DFT results

LaScSi in P4/nmm by rev-vdW-DF2 (remark: doubtful: it includes the strain energy of another functional's geometry) → E_form -0.62 eV atom⁻¹
ordered Ba0.375Sr0.625Si2 in Pm by LDA (remark: doubtful: it includes the strain energy of another functional's geometry) → alloy formation enthalpy from the Pnma parent compounds BaSi2 and SrSi2 28.72 meV/atom